lithium barium aluminum sulfide LiBa2AlS4 in P21/m, No. 11, sulfur-site phosphorus (P_S) (site 1 of 3), 1/16 substitution / r²SCAN / unit-cell parameter a: 7.229 Å / unit cell dimension b: 7.007 Å / unit cell dimension c: 8.301 Å / average distance from the impurity site to the 2 nearest atoms: 2.476 Å / relative change in volume per atom: 0.728 %
YZn6Ga2 intermetallic in P4/mmm, No. 123 / r²SCAN / unit-cell parameter a: 4.036 Å / unit cell dimension c: 8.989 Å
Li2NbO3 in C2/m, Zn substituting for Li (site 3 of 3), 1 in 12 / r²SCAN / unit-cell parameter a: 5.227 Å / unit cell dimension b: 8.811 Å / unit cell dimension c: 5.229 Å / average distance from the impurity site to the 6 nearest atoms: 2.119 Å / relative change in volume per atom: 0.401 %
niobium selenide NbSe2 in P63/mmc, No. 194, selenium-site sulfur (S_Se) (site 2 of 2), 1/32 substitution / r2SCAN+D3(BJ) / unit-cell parameter a: 3.468 Å / unit cell dimension c: 24.97 Å / average distance from the impurity site to the 3 nearest atoms: 2.447 Å / relative change in volume per atom: -0.250 %
In2PSb in P1 / r²SCAN / unit-cell parameter a: 6.215 Å / unit cell dimension b: 7.599 Å / unit cell dimension c: 8.826 Å
PdAl3 intermetallic in P21/m, No. 11, aluminum-site cadmium (Cd_Al) (3-fold site), doped with 5.56% cadmium / GGA-PBEsol / unit-cell parameter a: 3.318 Å / unit cell dimension b: 8.169 Å / unit cell dimension c: 4.983 Å / average distance from the impurity site to the 3 nearest atoms: 2.767 Å / relative change in volume per atom: 1.104 %
AlGa3N3As in Pm, No. 6 / r²SCAN / unit-cell parameter a: 8.022 Å / unit cell dimension b: 3.347 Å / unit cell dimension c: 8.051 Å
Mg14ZrAl intermetallic in Amm2, No. 38, magnesium-site silver (Ag_Mg) (site 5 of 7), 1/28 substitution / r²SCAN / unit-cell parameter a: 10.10 Å / unit cell dimension b: 6.174 Å / unit cell dimension c: 11.07 Å / average distance from the impurity site to the 12 nearest atoms: 3.098 Å / relative change in volume per atom: -1.579 %
HfAl3 in Fmmm / r²SCAN (remark: doubtful: two programs disagree under PBEsol) / unit-cell parameter a: 5.540 Å / unit cell dimension b: 5.547 Å
Pt3Cu5 intermetallic in Cmmm, No. 65, copper-site cadmium (Cd_Cu) (site 1 of 3), 1/20 substitution / r²SCAN / unit-cell parameter a: 7.150 Å / unit cell dimension b: 7.679 Å / unit cell dimension c: 3.855 Å / average distance from the impurity site to the 12 nearest atoms: 2.718 Å / relative change in volume per atom: 1.579 %
SnSi7C8 in Fmm2, P substituting for Si (site 1 of 3), 1 in 14 / r²SCAN / unit-cell parameter a: 6.278 Å / unit cell dimension b: 12.54 Å / unit cell dimension c: 8.821 Å / average distance from the impurity site to the 4 nearest atoms: 1.822 Å / relative change in volume per atom: -0.731 %
zircon-type VScO4 in I41/amd, No. 141, vanadium-site iron (Fe_V), doped with 25% iron / HSE / unit-cell parameter a: 6.763 Å / unit cell dimension c: 6.103 Å / average distance from the impurity site to the 4 nearest atoms: 1.685 Å / relative change in volume per atom: -0.257 %
CrFe2Al in P4/mmm, W substituting for Cr, 1 in 8 / GGA-PBEsol / unit-cell parameter a: 2.771 Å / unit cell dimension c: 5.774 Å / average distance from the impurity site to the 8 nearest atoms: 2.430 Å / relative change in volume per atom: 1.559 %
thallium zinc chloride TlZnCl3 in Cc, No. 9, chlorine-site tellurium (Te_Cl) (site 2 of 3), 1/18 substitution / HSE / unit-cell parameter a: 8.267 Å / unit cell dimension b: 11.54 Å / unit cell dimension c: 7.101 Å / average distance from the dopant site to its nearest neighbor: 2.576 Å / relative change in volume per atom: 2.634 %
La5AgPb3 in P63/mcm, Sr substituting for La (14-fold site), 1 in 20 / r²SCAN / unit-cell parameter a: 9.829 Å / unit cell dimension c: 7.051 Å / average distance from the impurity site to the 14 nearest atoms: 3.779 Å / relative change in volume per atom: 0.431 %
TiPd2 in I4/mmm, Ge substituting for Pd, 1 in 18 / r²SCAN / unit-cell parameter a: 3.275 Å / unit cell dimension c: 8.514 Å / average distance from the impurity site to the 14 nearest atoms: 2.891 Å / relative change in volume per atom: -0.060 %